Calculated properties

Compound  Space group  Method  Result
SrCu  P63/mmc  DFT-r2SCAN  unscreened plasma frequency ωp from the r²SCAN functional 3.95 eV; electrical resistivity of a square nanowire 8 nm wide at room temperature (r2SCAN) 26.0 μΩ-cm; phonon contribution to the resistivity at 77 K (Ziman formula, r2SCAN meta-GGA) 2.35 μΩ-cm; r2SCAN phonon-limited TCR at room temperature 0.35 % per K; Drude mean free time of electrons at room temperature from the r2SCAN functional 26.4 fs; r2SCAN electrical resistivity anisotropy ratio (max/min) 1.05
MgPt5Si  P4/mmm  DFT-r2SCAN  unscreened plasma frequency ωp from the r²SCAN functional 5.45 eV; electrical resistivity of a square nanowire 8 nm wide at room temperature (r2SCAN) 21.5 μΩ-cm; phonon contribution to the resistivity at 77 K (Ziman formula, r2SCAN meta-GGA) 2.62 μΩ-cm; phonon-limited temperature coefficient of resistivity α (300 K) 0.35 % per K; Drude mean free time of electrons at room temperature from the r2SCAN functional 12.0 fs; r2SCAN electrical resistivity anisotropy ratio (max/min) 1.07
Sr2Pd2Zn  Immm  DFT-r2SCAN  unscreened plasma frequency ωp from the r²SCAN functional 4.68 eV; electrical resistivity of a square nanowire 8 nm wide at room temperature (r2SCAN) 18.2 μΩ-cm; Ziman resistivity ρe-ph at T = 77 K 2.76 μΩ-cm; r2SCAN phonon-limited TCR at room temperature 0.35 % per K; Drude mean free time of electrons at room temperature from the r2SCAN functional 16.5 fs; r2SCAN electrical resistivity anisotropy ratio (max/min) 1.98
L12 TiAl3  -  DFT-r2SCAN  unscreened plasma frequency ωp from the r²SCAN functional 6.02 eV; electrical resistivity of a square nanowire 8 nm wide at room temperature (r2SCAN) 22.6 μΩ-cm; phonon contribution to the resistivity at 77 K (Ziman formula, r2SCAN meta-GGA) 0.86 μΩ-cm; r2SCAN phonon-limited TCR at room temperature 0.408 % per K; Drude mean free time of electrons at room temperature from the r2SCAN functional 12.5 fs; r2SCAN electrical resistivity anisotropy ratio (max/min) 1
Ti2TlC  P63/mmc  DFT-r2SCAN  unscreened plasma frequency ωp from the r²SCAN functional 3.58 eV; electrical resistivity of a square nanowire 8 nm wide at room temperature (r2SCAN) 20.4 μΩ-cm; phonon contribution to the resistivity at 77 K (Ziman formula, r2SCAN meta-GGA) 1.22 μΩ-cm; phonon-limited temperature coefficient of resistivity α (300 K) 0.42 % per K; Drude mean free time of electrons at room temperature from the r2SCAN functional 31.2 fs; r2SCAN electrical resistivity anisotropy ratio (max/min) 5.23
NbBeH  Cmcm  DFT-r2SCAN  unscreened plasma frequency ωp from the r²SCAN functional 3.19 eV; phonon contribution to the resistivity at 77 K (Ziman formula, r2SCAN meta-GGA) 1.44 μΩ-cm; phonon-limited temperature coefficient of resistivity α (300 K) 0.431 % per K; Drude mean free time of electrons at room temperature from the r2SCAN functional 32.4 fs; r2SCAN electrical resistivity anisotropy ratio (max/min) 1.92; electrical resistivity due to phonon scattering at room temperature in the direction of highest conductivity, calculated with r²SCAN 10.79 μΩ-cm
NbBeB  I41md  DFT-r2SCAN  unscreened plasma frequency ωp from the r²SCAN functional 2.32 eV; electrical resistivity of a square nanowire 8 nm wide at room temperature (r2SCAN) 64.5 μΩ-cm; phonon contribution to the resistivity at 77 K (Ziman formula, r2SCAN meta-GGA) 0.62 μΩ-cm; phonon-limited temperature coefficient of resistivity α (300 K) 0.49 % per K; Drude mean free time of electrons at room temperature from the r2SCAN functional 84.8 fs; r2SCAN electrical resistivity anisotropy ratio (max/min) 1.12
CsRu2As2  I4/mmm  DFT-r2SCAN  unscreened plasma frequency ωp from the r²SCAN functional 3.03 eV; electrical resistivity of a square nanowire 8 nm wide at room temperature (r2SCAN) 35.2 μΩ-cm; phonon contribution to the resistivity at 77 K (Ziman formula, r2SCAN meta-GGA) 5.33 μΩ-cm; r2SCAN phonon-limited TCR at room temperature 0.36 % per K; Drude mean free time of electrons at room temperature from the r2SCAN functional 16.4 fs; ratio of the largest to the smallest principal resistivity 9.38